First-principles data

## HCN(ads) → CH(ads) + N(ads) on CoSi<sub>2</sub>(110) with mixed Co/Si termination
optB88-vdW//rev-vdW-DF2 results
remark: not checked against measurements
reaction energy E<sub>rxn</sub>, non-interacting separate adsorbates: -0.28 eV

## amorphous silicon nitride with 20 at.% incorporated H (SiN:H, simulated as Si<sub>44</sub>N<sub>62</sub>H<sub>26</sub>), reaction Si-H + HF → Si-F + H2 of one molecule with one Si-H bond, search over bonds of this kind, lowest result
r2SCAN+rVV10 results
remark: barely checked against measurements; the glass is a bond-switching model; probably about 0.2 eV too low, to judge by coupled cluster on molecules
saddle-point energy (isolated molecule + pristine glass taken as zero): 0.41 eV

## O atom loss from gaseous RhOI<sub>2</sub> to form RhI<sub>2</sub>
CCSD(T)//ωB97X-D3(BJ) results
remark: not checked against measurements; some of this molecule's thresholds have a large triples correction; a ground state's spin is unsure
BDE(0 K): 3.91 eV

## a 4-atom Ni cluster on bare AlN(10-10), lowest form found, unreacted with the surface
HSE06+D3(BJ)//r2SCAN+rVV10 results
remark: the same calculation in r2SCAN+rVV10 missed its lab check; the flat form isn't level
binding energy per atom relative to isolated adatoms (positive = bound): 0.53 eV
average binding energy per atom of the supported cluster, free-atom reference (positive = bound): 3.02 eV
dissociation energy into adsorbed 2-atom and 2-atom clusters: -0.01 eV

## an O vacancy in amorphous Ga-Zn oxide (Ga:Zn = 1:5)
HISS results
remark: a learned potential made the glass; not checked against measurements
SD across samples of the long-range migration barrier (from the deepest site), charge +2: 0.11 eV

## gas-phase dissociation SiH3F⁺ (in loosely held pieces) → SiH2F + H⁺
ωB97M-V//ωB97X-D3(BJ) results
remark: not checked against measurements
D(0 K): 6.37 eV

## amorphous Si<sub>3</sub>N<sub>4</sub> with 4.3 NH<sub>2</sub> and 4.3 NH per 100 Å² of surface, reaction NH2* + imidazole → N2C3H3* + NH3, supercell area 1.16 nm², p<sub>gas</sub> = 10 Pa
transition-state theory on HSE06-D3(BJ)//r2SCAN+rVV10 results
remark: r2SCAN+rVV10 missed its lab check on sticking probabilities; its edge-sharing tetrahedra may be unusually reactive; one patch of a glass that a learned potential made; other bonds change too; the slab has a lower form; with estimated vibrations
Arrhenius parameter E<sub>a</sub> for the rate constant from the adsorbed state at 250 °C: 1.73 eV
log10 k<sub>fwd</sub> (k<sub>fwd</sub> in s⁻¹, adsorbed reactant) at 250 °C: -4.3
log10 of the reverse rate constant in s⁻¹ at 250 °C: -0.1
log10 of the probability of reaction per gas-surface collision at 250 °C: -12.6

## AlHCl adsorbed on Mo(110)
rev-vdW-DF2 results
remark: this method missed its lab check; some starts fell apart, so it may be short-lived
formation energy using bulk aluminum and the gas-phase HCl molecule as references: -2.82 eV